Computed values

With PBEsol, we obtain for randomly distributed substitutional In on Al sites in tetragonal copper dialuminide (CuAl2) [I4/mcm] (6.2 per 100 lattice sites, or 9% of the Al sites) a typical distance from In to the nearest In of 3.81 Å, a typical distance from In to the nearest Cu of 2.65 Å, a typical distance from In to the nearest Al of 2.82 Å, a typical distance from Cu to the nearest Cu of 2.42 Å, a typical distance from Cu to the nearest Al of 2.54 Å and a typical distance from Al to the nearest Al of 2.72 Å.